According to PW91, a sheet of lead dichloride has an E_vac − E_VBM of 7.5 eV.
At the PBE level, a sheet of Bi2S3Sb2SeTe2 shows an E_vac − E_VBM of 5.4 eV.
According to HSE03, a sheet of GeSSe (on the lattice of SnSSe) (remark: doubtful) has an E_vac − E_VBM of 7.1 eV.
According to HSE06, a sheet of ScGe2SbS5 (remark: doubtful) has an E_vac − E_VBM of 5.5 eV.
According to HSE06@PBE, a sheet of HfSe4Zr (+3% biaxial strain in its plane) has an E_vac − E_VBM of 6.3 eV.
At the PBE level, a sheet of Ga6S2Se3Te (remark: doubtful) shows an E_vac − E_VBM of 6.0 eV.
At the PBE level, a sheet of Pb2SSe (remark: doubtful) shows an E_vac − E_VBM of 4.6 eV.
According to PBEsol, a sheet of SnSSe (remark: doubtful) has an E_vac − E_VBM of 6.3 eV.
According to PBE, a sheet of boron antimonide has an E_vac − E_VBM of 4.5 eV.
According to PBE, a sheet of Ga2SeS (remark: doubtful) has an E_vac − E_VBM of 6.1 eV.
At the LDA level, a sheet of chromium trichloride shows an E_vac − E_VBM of 6.7 eV.
According to PBEsol, a sheet of copper indium selenophosphate (-2% uniaxial strain along a shortest lattice vector) (remark: doubtful: the cell may not be fully relaxed) has an E_vac − E_VBM of 5.0 eV.
At the r2SCAN level, a sheet of indium monoiodide shows an E_vac − E_VBM of 5.1 eV.
According to PBEsol, a sheet of SnSiS2Se2 (on the lattice of SnGeS2Se2) (remark: doubtful) has an E_vac − E_VBM of 6.3 eV.
According to PBEsol, a sheet of Hf2S5SeTi (on the lattice of Hf2ZrS5Se) has an E_vac − E_VBM of 6.1 eV.
At the HSE06@PBE level, a sheet of Bi4S3Se3 shows an E_vac − E_VBM of 6.2 eV.
According to PBEsol, a sheet of BiSbSe3 (remark: doubtful) has an E_vac − E_VBM of 5.7 eV.
At the LAK level, a sheet of bismuth trisulfide shows an E_vac − E_VBM of 6.8 eV.
According to LAK, a sheet of GaIn2SSe2 (+1.5% uniaxial strain along a shortest lattice vector) (remark: doubtful) has an E_vac − E_VBM of 6.4 eV.
According to HSE06@PBE, a sheet of tin(II) selenide (on the lattice of GeSe) has an E_vac − E_VBM of 4.4 eV.
At the HSE06 level, a sheet of InSbSe2Te (remark: doubtful) shows an E_vac − E_VBM of 6.0 eV.
At the PBE level, a sheet of Mo2SeS3 (+2.4% uniaxial strain along a shortest lattice vector) (remark: doubtful) shows an E_vac − E_VBM of 5.5 eV.
According to HSE03, a sheet of InSbSTe2 (remark: doubtful) has an E_vac − E_VBM of 5.9 eV.
At the PBE level, a sheet of zirconium(IV) sulfide shows an E_vac − E_VBM of 6.5 eV.